formula  symmetry  case  method  remark  result
CuAgCoBr4  No. 82  -  SevenNet-0 (machine-learned potential)  -  bulk modulus 17 GPa
RbLi2CuSe2  No. 107  -  B3LYP  -  calculated smallest direct gap 4.249 eV; median energy of the optical transitions 7.088 eV
Li2InGaSe4  No. 82  pressure: 8 GPa  r2SCANh  -  calculated band gap 3.4 eV
HfTaZn2  No. 123  -  PBEsol  without LO-TO splitting  top optical phonon 213 cm-1
NiZrF6  No. 225  (001) in-plane biaxial strain of -0.75%  AM05+U  -  calculated band gap 4.9 eV
Ba2IrO4  No. 139  -  WC  -  density of states within about 0.2 eV of the Fermi level 0.537 states/eV per atom
TaNbMo2P4  No. 38  -  r²SCAN  -  energy of formation -0.9 eV/atom
LaYO2H2  No. 115  superlattice period 2 + 2  r2SCAN+D3(BJ)  -  volume 14 Å³/atom